First-principles data

Calculations on Ba3Sr3B2P2O6 in P-6m2 with DFT-r2SCAN yield a static dielectric constant κ of 14.

Calculations on Zn₃Be₂S₂Se₃ in R3m, #160 with PET-OMat-S (machine-learned potential) yield a VRH shear modulus G of 35.07 GPa, a Young's modulus E in the Hill approximation of 89.45 GPa, a C11 of 114.5 GPa, a C12 of 41.83 GPa, a C13 of 36.27 GPa and a C33 of 141.0 GPa.

With DFT-PBEsol, we obtain for Mo₂Ge in I4/mmm, #139 a resistivity–mean free path product in the basal plane of 9.498 10⁻¹⁶ Ω m² and a ρ × λ parallel to the c axis of 9.405 10⁻¹⁶ Ω m².

With DFT-HSE06, we obtain for Al₃InAu₂ in P4̄m2, #115 a density of states N(E) averaged over approximately E_F ± 0.2 eV of 0.273 states/eV per atom.

Calculations on TaNbVN3 in P-6 with SevenNet-0 (machine-learned potential) yield a compression modulus of 257 GPa.

With N12, we obtain for ZrGeO₄ in Cmmm, #65 a conduction-band effective mass of 0.41 mₑ.

With DFT-HSE06, we obtain for Ag2CdGeS2Te2 in C2 an average distance from Ag to its 2 nearest neighbors of 2.567 angstrom.

Calculations on MnIr2Ga in P4/mmm with DFT-PBEsol yield a calculated bandgap energy of 0.0 eV.